Calculations on MgGa2 [R32] with r2SCAN+rVV10 (remark: doubtful: it includes the strain energy of another functional's geometry) yield an E_form of 0.0 eV per atom. In the lab, MgGa2 (phase not stated) shows a formation enthalpy of -34.2 kJ/mol (referred to solid Mg and solid Ga).
Calculations on orthorhombic Au6 Ca2 Li1 Mg3 [No. 65] with GGA-PBEsol (remark: doubtful: it relaxed to a cell whose proportions differ from the given one's by over 8%) yield an E_form of -0.6 eV per atom.
Calculations on orthorhombic Cd1 In1 Mn1 [No. 47] with PET-OMat-S (machine-learned potential) yield an E_form of 0.2 eV per atom.
Calculations on orthorhombic Cd5 S4 Se2 Zn1 [No. 25] with WC yield an E_form of -0.6 eV per atom.
Calculations on CaCd2Ag2 [I4/mmm] with optB88-vdW yield an E_form of -0.2 eV per atom.
With GGA-PBEsol, we obtain for orthorhombic ordered Sc0.4Al0.6N [No. 44] an E_form of -1.5 eV per atom.
With HSE, we obtain for cubic Li1 Mg1 Pt1 Sn1 [No. 216] an E_form of -0.8 eV per atom.
Calculations on Mg2Zn3Se4Te [R3m] with GGA-PBEsol yield an E_form of -0.8 eV per atom.